Calculated properties

Task: estimate the DFT-r2SCAN result for the C<sub>B</sub> defect in Pt<sub>6</sub>YB<sub>2</sub> [P-31m, No. 162] (1 in 6).
Answer: density of states within about 0.4 eV of the Fermi energy 0.290 states/eV per atom

Task: estimate the OFR2 result for the W<sub>V</sub> defect (12-fold site) in V<sub>5</sub>Sb<sub>4</sub> [I4/m, No. 87] (1 in 15).
Answer: density of states within about 0.4 eV of the Fermi energy 0.716 states/eV per atom

Task: estimate the DFT-r2SCAN result for the Pt<sub>Ag</sub> defect (4-fold site) in Ag<sub>2</sub>SiS<sub>3</sub> [P2<sub>1</sub>/c, No. 14] (1 in 8).
Answer: a-axis length 6.578 Å, b lattice parameter 6.763 Å, lattice constant c 12.72 Å, ⟨d<sub>NN</sub>⟩ (dopant site, 4-fold coordination) 2.423 Å and change in cell volume per atom -1.322 %

Task: estimate the DFT-r2SCAN result for the Si<sub>Ga</sub> defect in GaRh<sub>2</sub>CaGe [I4mm, No. 107] (1 in 5).
Answer: density of states within about 0.4 eV of the Fermi energy 0.371 states/eV per atom

Q: What does r2SCAN+D4 give for a neutral Au-on-Zn antisite (8-fold site) in La2Au3Zn6 [P31m] (33-atom cell)?
A: The density of states within about 0.4 eV of the Fermi energy is 0.532 states/eV per atom.

Q: What does DFT-HSE06 give for the In<sub>Pd</sub>[0] defect (site 3 of 5) in InPd<sub>14</sub>Zr [P4/mmm, No. 123] (32-atom cell, from the pure elements) (remark: doubtful: it includes the strain energy of another functional's geometry)?
A: The ΔE<sub>f</sub> is -2.31 eV.

Task: estimate the DFT-HSE06 result for Ga<sub>3</sub>Al<sub>2</sub>NP<sub>4</sub> [C2, No. 5].
Answer: formation energy -0.60 eV/atom

Q: What does AM05 give for the Sb<sub>Ni</sub> defect in wolframite-type nickel molybdate (1 in 4)?
A: The net μ<sub>spin</sub> per cell is 5 μ_B and the highest spin magnetic moment among all atomic sites is 1.354 μ_B.

Task: estimate the SevenNet-0 (machine-learned potential) result for the (11-20) Y<sub>2</sub>MgGeO<sub>6</sub> surface [R-3, No. 148] (5.4 Å film).
Answer: surface energy γ 0.94 J/m2

Task: estimate the r2SCAN-L result for the Li<sub>Cd</sub> defect in stannite copper cadmium germanium selenide [I-42m, No. 121] (1 in 4) (remark: doubtful: it includes the strain energy of another functional's geometry).
Answer: substitution energy -0.88 eV

Task: estimate the optB88-vdW result for the Br<sub>Se</sub> defect (5-fold site) in In<sub>6</sub>IrSe<sub>2</sub>S [P1, No. 1] (1 in 6) (remark: doubtful: it includes the strain energy of another functional's geometry).
Answer: substitution energy -0.82 eV

Task: estimate the DFT-HSE06 result for the (100) MnYSiN surface [P4/nmm, No. 129] (5.4 Å film) (remark: doubtful).
Answer: work function Φ 3.45 eV